First-principles data

Crystal & Space group & System & Theory & Remark & Result \\
\hline
Ga$_{7}$P$_{2}$As$_{5}$ & I$\bar{4}$m2, tetragonal & Sb-on-As substitution (SbAs) (site 3 of 3), 1/10 substitution & HISS & - & calculated maximum gap around the Fermi energy 1.890 eV; calculated E$_{LUMO}$ − E$_{HOMO}$ 1.890 eV \\
MgAgP (110) & F$\bar{4}$3m, cubic & 8.6 Å thick film & DFT-HSE06 & - & electron affinity χ 3.60 eV \\
NbGe & P2$_{1}$3, cubic & - & DFT (LDA) & - & electronic density of states near the Fermi level (within about 0.2 eV) 0.530 states/eV per atom \\
La$_{4}$YIn$_{5}$ (110) & P4/mmm, tetragonal & 8.1 Å thick film & r²SCAN+D3(BJ)+SOC & doubtful: the cell's symmetry or starting geometry may have kept it from a lower structure & electronic density of states near the Fermi level (within about 0.2 eV) 1.253 states/eV per atom \\
Sc$_{2}$O$_{2}$ClBr & Pmm2, orthorhombic & - & HSE06+D3 & - & atomic volume 19.9 Å3/atom \\
Ni$_{5}$Ge & C2/m, monoclinic & - & DFT-PBEsol & - & lattice constant a 7.691 Å; b-axis length 3.550 Å; lattice parameter c 4.938 Å; density ρ 9.428 g cm⁻³; average nearest-neighbor distance ⟨d$_{NN}$⟩ 2.442 Å; mean nearest-neighbour (NN) distance of germanium for a coordination number of 12 2.483 Å \\
SrCaAg$_{2}$As$_{2}$ (11$\bar{2}$0) & P$\bar{3}$m1, trigonal & 6.7 Å thick film & DFT-PBEsol & - & γ$_{surf}$ 0.96 J/m2 \\
Hf$_{5}$S$_{3}$Se$_{5}$Te$_{2}$ & P3m1, trigonal & P-on-Se substitution (PSe) (site 2 of 5), 1/15 substitution & r²SCAN+SOC & - & electronic density of states near the Fermi level (within about 0.4 eV) 0.136 states/eV per atom \\
Ge$_{5}$S$_{2}$Se$_{2}$Te (11$\bar{2}$0) & R3m, rhombohedral & 7.8 Å thick film & DFT-HSE06 & - & average nearest-neighbor distance ⟨d$_{NN}$⟩ 2.506 Å; z$_{max}$ − z$_{min}$ of the slab's atomic positions 6.388 Å; minimum interatomic distance 2.325 Å \\
Mg2HgS3 & Fdd2 & In substituting for Hg, 1 in 4 & DFT-r2SCAN & - & energy of substitution 0.04 eV \\
TiAgAl$_{2}$ (110) & P4mm, tetragonal & 6.3 Å thick film & MS-B86bl & - & electron work function 4.04 eV \\
ordered Sc$_{5}$Sb$_{1.5}$As$_{1.5}$ & P$\bar{6}$2m, hexagonal & P-on-As substitution (PAs), 1/6 substitution & r²SCAN+SOC & - & electronic density of states near the Fermi level (within about 0.4 eV) 0.743 states/eV per atom \\